In experiments on ZrN (Fm-3m), the shear modulus is 157 GPa (cubic rocksalt), the C11 is 471 GPa (rock salt), the Poisson's ratio is 0.25 and the Debye temperature is 515 K (B1, calorimetric, computed per mole of metal atoms, not per mole of all atoms, low-temperature specific heat). With DFT (PBEsol), we obtain for rock-salt ZrN (remark: doubtful) a shear modulus (Hill average) of 162.7 GPa, an elastic constant C11 of 597.8 GPa, a Poisson's ratio (Hill average) of 0.250, a longitudinal speed of sound in a polycrystal of 8.099 km/s, a transverse speed of sound in a polycrystal of 4.674 km/s and an elastic Debye temperature of 679.9 K.